BaTm2Te4 (barium thulium telluride) [Pnma, #62]; r²SCAN+rVV10; ΔE(VB1–VB2): 0.07 eV